{"compound": "amorphous InGaZnO4 quenched at 270 K/ps", "system": "O atom (bonded to 2 Ga and 1 Zn; 3.11 Å from the defect) at an O vacancy holding one H (charge +1; as H on metal; the missing O was bonded to 2 In and 2 Zn; nearest metals Zn at 1.8 Å, Zn at 1.8 Å, In at 2.6 Å, In at 2.7 Å and Ga at 2.8 Å)", "method": "r²SCAN", "remark": "such values missed their lab check; a learned potential made the glass", "¹⁷O NMR quadrupolar coupling parameter C_Q [MHz]": 4.44, "asymmetry parameter of the nuclear quadrupole interaction": 0.72}